DFT results

monoclinic ZrS2 (100) surface in P21/m, no. 11, 19.2 Å slab by HSE06 hybrid DFT → mean nearest-neighbor separation 2.553 Å, film thickness (nucleus to nucleus) 17.28 Å, minimum interatomic distance 2.481 Å
orthorhombic Ba4PdZn3 in Pmm2, no. 25, Va_Zn^{×} (site 2 of 3), 32-site supercell, all Δμ = 0 relative to the elemental phases by HSE06 hybrid DFT (remark: doubtful: it includes the strain energy of another functional's geometry) → E_form 0.6 eV
rhombohedral SrCaBi2O6 in R3, no. 146 by PBEsol+D3 → vt (polycrystal) 2.605 km/s, Debye temperature (elastic) 346.9 K
monoclinic Ba5SrS6 in C2/m, no. 12 by r2SCAN+D3(BJ)-ATM → E_form -2.5 eV per atom
Au3Ag6In2 in C2/m by DFT (PBEsol) (remark: without LO-TO splitting) → highest-frequency Γ mode without LO–TO splitting 157 1/cm
tetragonal TaAsO5 (100) surface in P4/n, no. 85, 10.0 Å slab by DFT (PBEsol) → surface energy 1.2 J m⁻²
trigonal In2PSb in P3m1, no. 156, S_P, sublattice concentration 1/9 by DFT (PBEsol) → substitutional energy -0.3 eV
anatase TiO2 in I41/amd, P substituting for Ti, 1 in 10 by r2SCAN meta-GGA → computed largest gap near EF 2.463 eV, computed gap between the highest occupied and lowest unoccupied levels 0.000 eV; vs experiment: undoped TiO2 (anatase, I41/amd): band gap = 3.2 eV (bulk value)
rhombohedral Sc3Ag3InSe8 in R-3m, no. 166 by r2SCAN meta-GGA → electronic density of states near the Fermi level (within about 0.4 eV) 0.426 states/eV per atom
trigonal Hf4Bi2SbP in P-3m1, no. 164 by MACE-MPA-0 (machine-learned potential) → bulk modulus B 109 GPa
tetragonal ZrPdIn5 in P4/mmm, no. 123, Ni_Pd, 25% Ni-doped by optB88-vdW → electronic density of states near the Fermi level (within about 0.4 eV) 0.506 states/eV per atom
tetragonal RhCu2In (100) surface in I-4m2, no. 119, 5.8 Å slab by DFT (PBEsol) → vacuum work function 4.6 eV